First-principles data

[Ru(OH)5(H2O)]⁻ dissolved in water, octahedral, S = 1 by ωB97M-V/SMD//B3LYP-D4 with no outer waters => lowest Wiberg bond order from Ru to hydroxide 0.55, highest Wiberg bond order from Ru to hydroxide 0.67, Wiberg bond order from Ru to water 0.22